Computed values

## Pb<sub>2</sub>SSe (11-20) surface [R-3m, rhombohedral], film 8.6 angstroms in thickness
DFT (PBE) results
E<sub>vac</sub> − E<sub>CBM</sub>: 3.43 eV

## SnSiGe2 [R3m], (11-20) surface, 8.4 Å film, hydrogen-capped
LAK results
E<sub>vac</sub> − E<sub>CBM</sub>: 3.31 eV

## PbGeO<sub>4</sub> (010) surface [Cmmm, orthorhombic], film 13.7 angstroms in thickness
revPBE+D3(BJ) results
E<sub>vac</sub> − E<sub>CBM</sub>: 7.16 eV

## CdMgSSe [P3m1], (11-20) surface, 6.3 Å film
HSE06@PBE results
E<sub>vac</sub> − E<sub>CBM</sub>: 3.44 eV

## KNaI2 [R-3m], (11-20) surface, 9.4 Å film
DFT (PBEsol) results
E<sub>vac</sub> − E<sub>CBM</sub>: 2.10 eV

## AlGaInAs<sub>3</sub> (11-20) surface [P3m1, trigonal], film 4.1 angstroms in thickness
HSEsol results
E<sub>vac</sub> − E<sub>CBM</sub>: 3.47 eV

## GaInSe<sub>2</sub> [R3m, rhombohedral], isolated sheet, 3 layers thick
PBE+D3(BJ) results
remark: doubtful
E<sub>vac</sub> − E<sub>CBM</sub>: 4.92 eV

## In4S5Se [C2], (100) surface, 19.5 Å film
DFT (PBE) results
E<sub>vac</sub> − E<sub>CBM</sub>: 5.51 eV